Simulation summary

HfV2P (Cmcm, orthorhombic) by r²SCAN-L -> density of states within about 0.4 eV of the Fermi energy 0.559 states/eV per atom
VCoSi2 (P4/nmm, tetragonal) by HSE -> density of states within about 0.4 eV of the Fermi energy 0.368 states/eV per atom
Ti2Pt2CuPdAu2 (P-4m2, tetragonal), m/n superlattice, m = 1, n = 1 by OFR2 -> density of states within about 0.4 eV of the Fermi energy 0.588 states/eV per atom
U2AsPS2 (P4/nmm, tetragonal), m/n superlattice, m = 1, n = 1 by OFR2 -> density of states within about 0.4 eV of the Fermi energy 1.228 states/eV per atom, spin polarisation in the vicinity of the Fermi level 70.16 %, highest spin moment of any atom 2.132 Bohr magnetons